| crystal | symmetry | case | method | computed min. direct gap [eV] | experimental value |
|---|---|---|---|---|---|
| rhombohedral BaTiO3 | R3m | +0.8% biaxial strain in the (11-20) plane | HISS | 5.149 | unstrained BaTiO3 (tetragonal, P4mm): smallest direct gap 3.05 eV (single crystal, 298 K, from k^2 extrapolation, optical absorption edge) |